Computed values

Formula & Case & Functional & Remark & Passivation reaction energy (negative if exothermic) exchanging atoms with graphite and H2 molecules (Fermi level at mid-gap of Si) [eV] & Reaction energy for passivation by CH4 with release of 1/2 H2 (E_F at Si mid-gap, negative = exothermic) [eV] \\
\hline
Si dangling bond (backed by two O and one Si) with added CH3 near the interface of SiO2 on Si(110) & 1.4 Å into the amorphous SiO2 from interface 1 & HISS & one site in one model; the site was built around H, so may be tight; a lower structure may be missing; not checked against measurements & -2.21 & -0.76 \\